According to r²SCAN, Cs₂Li₂P₂Se₆ (space group C2/m) has a bulk modulus of 11 GPa.